Calculated properties

r2SCAN shifted to the HSE06 gap run on Rb2ZrW3O12 (R-3m, rhombohedral) finished: refractive index at 589 nm (across c) = 2.19, refractive index at 589 nm (along c) = 2.24
r2SCAN shifted to the HSE06 gap run on CdP4O11 (P-1) finished: refractive index at 589 nm (at 45° from b) = 1.58, refractive index at 589 nm (at 9° from c) = 1.59, refractive index at 589 nm (at 54° from a) = 1.60
r2SCAN+rVV10 shifted to the HSE06 gap run on Sr4PI5 (C2/m, monoclinic) finished: refractive index at 589 nm (perpendicular to the ab plane) = 2.13, refractive index at 589 nm (along a) = 2.15, refractive index at 589 nm (along b) = 2.16
r2SCAN+U shifted to the HSE06 gap run on Sr5Ca3Mn7TiO24 (Cm, monoclinic) finished: refractive index at 589 nm (along b) = 2.88, refractive index at 589 nm (at 16° from c) = 2.91, refractive index at 589 nm (at 16° from a) = 2.91
r2SCAN+rVV10 shifted to the HSE06 gap run on K4AgAt3 (Cmmm) finished: refractive index at 589 nm (along a) = 2.15, refractive index at 589 nm (along b) = 2.15, refractive index at 589 nm (along c) = 2.40
r2SCAN shifted to the HSE06 gap run on lead-tin yellow type I (Pb2SnO4) (P42/mbc, tetragonal) finished: refractive index at 589 nm (across c) = 2.27, refractive index at 589 nm (along c) = 2.28 [measured: refractive index 2.29 (tetragonal, at 589 nm, in the basal plane), refractive index 2.31 (tetragonal, at 589 nm, along c)]
r2SCAN+rVV10 shifted to the HSE06 gap run on ZnRe2O8 (P-3m1, trigonal) finished: refractive index at 589 nm (across c) = 1.98, refractive index at 589 nm (along c) = 1.99
r2SCAN+U shifted to the HSE06 gap run on Ba2AlMoO6 (I4/mmm, tetragonal) finished: refractive index at 589 nm (across c) = 2.30, refractive index at 589 nm (along c) = 2.43